Simulation summary

Crystal  System  Theory  Electron affinity [eV]
ordered W₀.₅Mo₀.₅S₂  atomically thin sheet, strained +1% along both in-plane axes  DFT (r2SCAN)  4.35